Computed values

formula & symmetry & case & theory & binding energy of one added Co atom [eV] & volume that one added Co atom takes up [Å³] & change of the cell's net moment with one Co atom added [μB] \\
\hline
G-type lanthanum disilicate & - & interstitial Co atom (Co$_{\mathrm{i}}$) & r2SCAN & -4.02 & 5.1 & 1 \\
Ta5Al3C & P63/mcm & interstitial Co & r2SCAN & -2.54 & 13.5 & 0.00 \\